*SiF2I2 → *SiFI2 + *F on C54-TiSi2(111) (Si-terminated) by harmonic transition-state theory on optB88-vdW//rev-vdW-DF2 (remark: the same calculation in rev-vdW-DF2 missed its lab check on barriers; a lower path, on which other bonds change too, may exist; only an estimate, as no saddle converged) => log10(k_f/s⁻¹) at 200 °C 5.3, log10(k_f/s⁻¹) at 300 °C 6.7, log10(k_f/s⁻¹) at 400 °C 7.7, log10 of the reverse rate coefficient in s⁻¹ per surface site at 300 °C, for unit coverages of the reacting species 1.8, log₁₀ of the surface reaction probability per collision from the gas phase at 300 °C -5.7
the aqueous cleavage of the Si-Cl bond of Si(OSiH3)2(OH)-Cl (a cluster model of SiO2 with leftover Cl) by HF2⁻, 3 further explicit waters, etchant at 1 mol/L, direct path with no adduct by ωB97M-V/C-PCM//B3LYP-D4 (remark: this method missed its lab check) => overall free-energy barrier ΔG‡ (25 °C, largest climb from the reactants or any earlier minimum) 36.1 kJ mol⁻¹, log10 of the Eyring rate constant per bond (s⁻¹) at 25 °C and 1 M etchant 6.5